GGA-PBEsol predicts that a 2D form of SnHfS2Se2 (in the unit cell of SnGeS2Se2) has a density of states N(E) averaged over approximately EF ± 0.2 eV of 0.181 states/eV per atom.
RPBE gives LiAg2Sn in Fm-3m (in the unit cell of LiPd2Sn) a density of states N(E) averaged over approximately EF ± 0.2 eV of 0.215 states/eV per atom and a Fermi velocity averaged over the Fermi surface of 12.69 10⁵ m/s.
LAK gives AuIn4 in Ccce a density of states N(E) averaged over approximately EF ± 0.2 eV of 0.368 states/eV per atom.
r2SCAN+D4 gives CuSbCl2I2 in P3m1 a density of states N(E) averaged over approximately EF ± 0.2 eV of 0.644 states/eV per atom.
LDA gives delta-titanium nitride a density of states N(E) averaged over approximately EF ± 0.2 eV of 0.404 states/eV per atom and a Fermi velocity averaged over the Fermi surface of 7.294 10⁵ m/s.
WC gives SnSi2CGe2 in Imm2 (sheared by +3% between the [001] and [100] axes) a density of states N(E) averaged over approximately EF ± 0.2 eV of 0.219 states/eV per atom, a strain energy of 2.330 meV/atom and a shear stress τ of 1.369 GPa.
GGA-PBEsol predicts that Zn4OsN4 in P-43m has a density of states N(E) averaged over approximately EF ± 0.2 eV of 0.313 states/eV per atom.
GGA-PBEsol predicts that HfZr2Cr in Pmmm (-1% (010) biaxial strain) has a density of states N(E) averaged over approximately EF ± 0.2 eV of 1.460 states/eV per atom, a Fermi velocity averaged over the Fermi surface of 3.299 10⁵ m/s, a spin polarisation in the vicinity of the Fermi level of -18.07 %, a max. atomic spin moment ms of 2.203 Bohr magnetons, a strain energy of 1.770 meV/atom and an average in-plane stress (tensile positive) of -1.478 GPa.